Computed values

- NH$_3$ on the siloxane-terminated α-quartz SiO$_2$(0001) surface, adsorbed without dissociation, 0.70/nm²: r²SCAN+rVV10 shortest nonbonded distance from adsorbate N to surface Si 2.89 Å, largest change in N-H bond length on adsorption 0.001 Å